Task: estimate the r2SCAN+rVV10 result for an isolated slab with 8 metal-atom layers built from bulk P42/nmc ZrO₂ in the (100) orientation (each surface loses 3 O per 37 Å² cell and gains 2 F per O lost, hkl referred to a 3.6 × 3.6 × 5.2 Å cell) (remark: not checked against measurements; it may have no barrier to the lower form; only metastable).
Answer: mean bond length of F bound to 1 cation (at the face with the lower vacuum level) 1.88 Å, mean Bader charge of F bound to 1 cation (at the face with the lower vacuum level) -0.65 e, average bond length d_avg of F coordinated to 2 metal atoms at the surface with lower E_vac 2.16 Å, mean net Bader charge of F with 2 nearest-neighbor cations at the face with the lower E_vac -0.76 e, average bond length d_avg of F coordinated to 3 metal atoms at the surface with lower E_vac 2.32 Å and mean net Bader charge of F with 3 nearest-neighbor cations at the face with the lower E_vac -0.77 e

Q: What does r2SCAN+rVV10 give for a free-standing (011) film of 8 cation layers cut from monoclinic (P21/c) Hf0.5Zr0.5O2 (Hf and Zr in alternate planes, with 3 × (O replaced by 2 F) on each face per 38 Å² cell) (remark: not checked against measurements)?
A: The mean bond length of F bound to 1 cation (at the face with the higher vacuum level) is 1.88 Å, the mean Bader charge of F bound to 1 cation (at the face with the higher vacuum level) is -0.64 e, the average M–F_2c bond length at the higher-vacuum-level surface is 2.12 Å, the mean atoms-in-molecules (AIM) charge per F atom bonded to 2 cations at the face whose vacuum level lies higher is -0.73 e, the average M–F_3c bond length at the higher-vacuum-level surface is 2.21 Å and the mean atoms-in-molecules (AIM) charge per F atom bonded to 3 cations at the face whose vacuum level lies higher is -0.78 e.